DFT results

| Compound | Space group | Functional | Result |
|---|---|---|---|
| CsV2OS2 | P4/mmm | r2SCAN | mean Bader basin volume (Cs) 33.3 Å³; mean Bader basin volume (V) 9.7 Å³; mean Bader basin volume (O) 12.1 Å³; mean Bader basin volume (S) 27.2 Å³ |
| Mn2AgAu9 | P4/mmm | r2SCAN | mean Bader basin volume (Mn) 11.2 Å³; mean Bader basin volume (Ag) 15.3 Å³; mean Bader basin volume (Au) 18.7 Å³ |